Formula & Symmetry & Case & Method & Result \\
\hline
1T-HfS$_2$ & #164 & atomically thin sheet, thickness of 3 layers & DFT (LDA) & cleavage energy 0.2 J/m² \\
SnPS$_3$ & - & Bi$_{\mathrm{Sn}}$ center in a sheet, 1 out of 6 & DFT-PBEsol & work function 4.5 eV \\